Calculated properties

BEEF-vdW predicts that neutral v_Pd in ScTiPd₂ (space group P4/mmm) (32-atom supercell, referenced to the pure elements) (remark: doubtful: it includes the strain energy of another functional's geometry) has a defect formation enthalpy ΔH_f of 2.05 eV.
r2SCAN+rVV10 predicts that neutral Ru_Co (next to 9 Co and 3 Ni) in RuCo₂Ni (space group P3m1) (36-atom supercell, referenced to the pure elements) (remark: doubtful: it includes the strain energy of another functional's geometry) has a defect formation enthalpy ΔH_f of 0.36 eV.
r2SCAN predicts that neutral Mn_Ga in Ti₂MnRh₂CuGa₂ (space group P4̄m2) (32-atom supercell, referenced to the pure elements) has a defect formation enthalpy ΔH_f of 1.11 eV.
HSE06 gives neutral Sn_Ir (site 1 of 3) in La₂Ir₄Sn₃Ge (space group P4̄m2) (30-atom supercell, referenced to the pure elements) (remark: doubtful: it includes the strain energy of another functional's geometry) a defect formation enthalpy ΔH_f of 1.36 eV.
r2SCAN+SOC predicts that neutral Ta_W (site 3 of 3) in TaW₃Mo₂N₆ (space group Cm) (36-atom supercell, referenced to the pure elements) (remark: doubtful: it includes the strain energy of another functional's geometry) has a defect formation enthalpy ΔH_f of -2.47 eV.
r2SCAN+D4 gives a neutral Al-on-In antisite (next to 4 P) in In3AlP3Sb (space group Pm) (32-atom cell, from the pure elements) a defect formation enthalpy ΔH_f of -0.25 eV.
PET-OMAD-S (machine-learned potential) gives neutral v_Hf (next to 3 S, 2 Se and 1 Te) in Hf₃S₂SeTe₃ (space group Cm) (27-atom supercell, referenced to the pure elements) (remark: doubtful: it includes the strain energy of another functional's geometry) a defect formation enthalpy ΔH_f of 5.22 eV.
PBEsol gives neutral Cuᵢ in LaCrF₆ (space group Fm3̄m) (32-atom supercell, referenced to the pure elements) (remark: doubtful) a defect formation enthalpy ΔH_f of 3.84 eV.
SevenNet-0 (machine-learned potential) predicts that neutral Hᵢ in Zr₈C₄O₃ (space group C2/m) (30-atom supercell, referenced to the pure elements) has a defect formation enthalpy ΔH_f of -0.15 eV.
r2SCAN+rVV10 predicts that a neutral O interstitial in InMnVF6 (space group P312) (27-atom cell, from the pure elements) (remark: doubtful: the reference from which the result counts may be unsound) has a defect formation enthalpy ΔH_f of -2.22 eV.
PET-OMat-S (machine-learned potential) gives neutral Va_V in Ta₂V₃Co (space group R3̄m) (24-atom supercell, referenced to the pure elements) a defect formation enthalpy ΔH_f of 2.44 eV.
HSE06 predicts that neutral v_Se (site 2 of 4) in MgHgSe₂ (space group P1) (32-atom supercell, referenced to the pure elements) has a defect formation enthalpy ΔH_f of 1.72 eV.